monoclinic Sr₃CaRh (C2/m, No. 12) / r2SCAN / distance between the nearest calcium and rhodium atoms 2.78 angstrom / distance between the nearest strontium and rhodium atoms 2.93 angstrom